{"compound": "AsBiIn2", "space_group": "I-42d", "method": "Boltzmann equation in r2SCAN+rVV10", "remark": "without scattering by electrons", "ratio of κL in the most conductive direction to that in the least conductive at 300 K (Boltzmann transport, r²SCAN)": 1.01, "κ_lat along the lowest-conductivity axis (T = 300 K, BTE, r²SCAN) [W/(m K)]": 4.61, "r²SCAN+rVV10 κl,avg at T = 300 K [W/(m K)]": 4.63}
{"compound": "As4BeCdSn2", "space_group": "I-4", "method": "Boltzmann equation in r2SCAN", "ratio of κL in the most conductive direction to that in the least conductive at 300 K (Boltzmann transport, r²SCAN)": 1.17, "κ_lat along the lowest-conductivity axis (T = 300 K, BTE, r²SCAN) [W/(m K)]": 11.17, "mean phonon Γ/ω (r2SCAN, 300 K) [%]": 0.5, "κl,avg (300 K, phonon BTE, r2SCAN) [W/(m K)]": 12.41}
{"compound": "BeSe4Zn3", "space_group": "P-43m", "method": "Boltzmann equation in r2SCAN", "ratio of κL in the most conductive direction to that in the least conductive at 300 K (Boltzmann transport, r²SCAN)": 1.00, "κ_lat along the lowest-conductivity axis (T = 300 K, BTE, r²SCAN) [W/(m K)]": 15.97, "mean phonon Γ/ω (r2SCAN, 300 K) [%]": 0.7, "κl,avg (300 K, phonon BTE, r2SCAN) [W/(m K)]": 15.97}
{"compound": "AlLa2Te", "space_group": "Cmcm", "method": "Boltzmann equation in r2SCAN", "remark": "without scattering by electrons or spins; metallic, and in good metals electrons carry most of the heat; the lattice part leaves out scattering by electrons, so may be too high", "ratio of κL in the most conductive direction to that in the least conductive at 300 K (Boltzmann transport, r²SCAN)": 3.49, "κ_lat along the lowest-conductivity axis (T = 300 K, BTE, r²SCAN) [W/(m K)]": 2.89, "r²SCAN-calculated mean κph at 300 K [W/(m K)]": 7.48}
{"compound": "ordered In0.125Al0.875Sb", "space_group": "F-43m", "method": "Boltzmann equation in r2SCAN+rVV10", "ratio of κL in the most conductive direction to that in the least conductive at 300 K (Boltzmann transport, r²SCAN)": 1.00, "κ_lat along the lowest-conductivity axis (T = 300 K, BTE, r²SCAN) [W/(m K)]": 27.04, "mean relative phonon linewidth at 300 K (BTE, r2SCAN) [%]": 0.29, "r²SCAN+rVV10 κl,avg at T = 300 K [W/(m K)]": 27.0}
{"compound": "MgHgCd2S4", "space_group": "I-42m", "method": "Boltzmann equation in r2SCAN", "ratio of κL in the most conductive direction to that in the least conductive at 300 K (Boltzmann transport, r²SCAN)": 1.27, "κ_lat along the lowest-conductivity axis (T = 300 K, BTE, r²SCAN) [W/(m K)]": 1.97, "mean phonon Γ/ω (r2SCAN, 300 K) [%]": 1.9, "κl,avg (300 K, phonon BTE, r2SCAN) [W/(m K)]": 2.33}
{"compound": "Cd5Te4S", "space_group": "R3m", "method": "Boltzmann equation in r2SCAN+rVV10", "ratio of κL in the most conductive direction to that in the least conductive at 300 K (Boltzmann transport, r²SCAN)": 1.11, "κ_lat along the lowest-conductivity axis (T = 300 K, BTE, r²SCAN) [W/(m K)]": 2.91, "r2SCAN+vdW average phonon linewidth-to-frequency ratio at 300 K [%]": 3.3, "κl,avg (300 K, phonon BTE, r2SCAN) [W/(m K)]": 3.13}
{"compound": "GdRhTe", "space_group": "F-43m", "method": "Boltzmann equation in r2SCAN", "remark": "without scattering by spins", "ratio of κL in the most conductive direction to that in the least conductive at 300 K (Boltzmann transport, r²SCAN)": 1.00, "κ_lat along the lowest-conductivity axis (T = 300 K, BTE, r²SCAN) [W/(m K)]": 4.86, "κl,avg (300 K, phonon BTE, r2SCAN) [W/(m K)]": 4.86, "mean phonon thermal conductivity κph at 300 K and 20 nm grain size calculated with the r2SCAN functional [W/(m K)]": 2.51}